| Compound | Space group | System | Functional | Remark | Result |
|---|---|---|---|---|---|
| clean RuAl(110) surface | - | C atom (in CHO2; bonded to 2 O, and to 2 Ru of the surface) of reacted HCOOH (split into CHO2 (on Al and Ru) and H (on Ru)), coverage 1.00 per nm² | r²SCAN on r²SCAN+rVV10 geometries | other products may be lower | Bader atomic charge q(C) in the electronic ground state 1.07 e; Bader atomic charge q(C) in the core-hole final state, hole charge counted 0.17 e; core-hole-induced increase in the adsorbate's Bader electron count (overestimates CT) 1.02 |
| SiO2 film on the GaN(1-100) substrate | - | N atom (bonded to 1 H at 1.02 Å and 3 Ga at 1.95 to 1.96 Å; 0.7 Å into the GaN from the interface) in a stack | PBEsol ΔSCF on HSE06 geometries | atoms' shifts narrowly missed their lab check; one small model of the interface | N 1s core-electron binding energy shift (ΔCEBE), with the GaN interior average set to zero 0.96 eV; initial-state (IS) term of the N 1s core-level shift (CLS) with the mean line inside the GaN set to zero 0.33 eV; N 1s final-state shift vs. the mean BE inside the GaN layer 0.63 eV |
| amorphous InGaZnO_x (In/Ga/Zn molar ratio 2/1/1) | - | O atom (bonded to 3 In; 2.89 Å from the defect) at interstitial H (charge -1; as a hydroxyl; nearest metals Zn at 2.4 Å, Ga at 2.9 Å, In at 2.9 Å, In at 2.9 Å and In at 3.0 Å) | r2SCAN | such values missed their lab check; a learned potential made the glass; it may ionize in a larger cell; metals trap two of the electrons, and in HSE06 such forms are almost never as stable as charge +1 | NQCC C_Q for ¹⁷O 6.37 MHz; electric-field-gradient (EFG) asymmetry η 0.84 |
| Si(100)-(2×1), with one H on each dimer atom, then modified (H replaced by Br: 6.8 per nm²) | - | recoil ejection of Br from the surface, kick along the outward normal to the Br atom, which has 1 Br-Si bond to the surface and is outermost, 1.18 nm² cell at 0 K | r²SCAN+rVV10 on r²SCAN geometries | the same calculation in r2SCAN missed its lab check on differences between elements' cohesive energies | energy cost of removing a neutral bromine atom with all atomic positions fixed 3.69 eV |
| LaAlGe | I4_1md, no. 109 | r2SCAN structure | HSE06 + Boltzmann transport with a constant mean free path | the same calculation in r2SCAN missed its lab check; its Fermi surface is small, so slight doping could change this greatly; this method found a gap on its coarse mesh, which may be false | single-band carrier concentration at 295 K from the absolute value of the mean RH 0.285 ×10²² cm⁻³; Hall mobility μH at 295 K per nanometer of mean free path 1.42 cm²/Vs |
| underdense amorphous InGaZnO4 of density 5.53 g/cm³ | - | O atom (bonded to 3 In and 1 Zn at 2.01 to 2.32 Å), defect-free, quenched sample 5 | HSE06 on r²SCAN geometries | such values missed their lab check; a learned potential made the glass | NQCC C_Q for ¹⁷O -2.53 MHz |
| face-centered cubic Rh | - | point defect C_i, in the lowest form on its migration path | r2SCAN | the same calculation in PBEsol missed its lab check | one third of the trace of the isotropic elastic dipole tensor, Tr(P)/3 (positive if the defect expands the lattice) 14.3 eV |
| gaseous NbBr3⁻ | - | quartet, anion of: niobium tribromide | B2GP-PLYP-D3(BJ)//ωB97X-D3(BJ) | the doublet is spin-contaminated, so the true gap may differ much | electronic spin-state splitting E_doublet − E_quartet 0.54 eV |
| I⁻ + GeHI2⁺ ion-pair channel of gas-phase GeHI3 under electron impact | - | - | B2GP-PLYP-D3(BJ)//ωB97X-D3(BJ) | not checked against measurements | thermodynamic energy threshold E_thr at 0 K 7.17 eV |
| perovskite SrTiO3 | - | (001) film at -0.5% biaxial strain, space group I4cm | r²SCAN+rVV10 | not checked against measurements | effective CN of Ti atoms 5.9; maximum displacement of titanium atoms from their ideal sites 0.05 angstrom; maximum displacement of oxygen atoms from their ideal sites 0.16 angstrom |
| monoclinic HfO2 | - | Al_Hf–Si_Hf complex, charge -1, atom: Al with 6 O at 1.85 to 2.01 Å, part of the defect | r²SCAN ΔSCF | such values missed their lab check, which had only other elements | Al 2p core-level binding energy shift relative to substitutional Al on the Hf site in charge state -1 -0.19 eV; initial-state contribution to the Al 2p core-level shift relative to substitutional Al on the Hf site in charge state -1 -0.23 eV; Al 2p XPS shift due to final-state effects (referenced to aluminum substituting for hafnium in the -1 charge state) 0.04 eV |
| monoclinic ZrO2 | - | N_O–H_i complex, charge -1, spin 1/2, on the O site with 3 Zr at a mean 2.09 Å, about C1 symmetry, nucleus: Zr with 7 O at 2.09 to 2.27 Å, 3.3 Å from the atom with the most spin | DD-PBE0 on HSE06 geometries | this charge is never the stable one | ∫(ρ↑ − ρ↓) dV over the atom's Voronoi cell 0.168 electrons |
| Si–Si bond oxidation in SiH(SiH3)F-SiH3 (Si cluster model) by aqueous HO2⁻ | - | 3 further explicit waters, etchant at 1 mol/L, multistep oxidation | LC-ωPBE-D3(BJ)/SMD//B3LYP-D4 | this method missed its lab check | G(reactant complex) − G(separated reactants) at 25 °C 11.8 kJ/mol; Gibbs free energy of the first intermediate (adduct) relative to the separated reactants at 25 °C 14.1 kJ/mol; Gibbs energy of the second transition state relative to the separated reactants (Si-O forms and Si-O breaks, 25 °C) 20.3 kJ/mol; Gibbs energy of the second intermediate relative to the separated reactants (with the bond whole, 25 °C) 11.4 kJ/mol; Gibbs energy of the third transition state relative to the separated reactants (Si-O forms and Si-O breaks, 25 °C) 25.6 kJ/mol; Int3 adduct free energy vs. free reactants (25 °C) -31.7 kJ/mol |
| electron-impact cracking of MoCl5 gas to MoCl4⁺ + Cl + 2e⁻ | - | - | r²SCAN-D4//ωB97X-D3(BJ) | not checked against measurements | thermodynamic energy threshold E_thr at 0 K 10.69 eV |
| surface reaction CH3* → CH2* + H* on the Si-terminated MnP-type RhSi(011) surface (axes b < a < c) | - | - | RPBE//rev-vdW-DF2 | not checked against measurements | energy change of the surface reaction, each species adsorbed on its own 0.98 eV |
| gas-phase dissociative ionization e⁻ + Te(vinyl)Cl → Te(vinyl) + Cl⁺ + 2 e⁻ | - | - | r²SCAN-D4//ωB97X-D3(BJ) | not checked against measurements | thermodynamic energy threshold E_thr at 0 K 15.63 eV |